Task: estimate the r2SCAN with HSE06 band edges result for 3C-SiC (001) with an Au3In overlayer (remark: this method failed its lab check).
Answer: electron barrier height 0.17 eV and hole barrier height 2.05 eV

Task: estimate the r2SCAN+rVV10 result for hexagonal C (0001) grown on Ti5Si3 (0001).
Answer: ideal work of separation 1.37 J/m2, shortest distance across the interface 2.39 Å and contact potential difference Φ(C) − Φ(Ti5Si3) 1.46 eV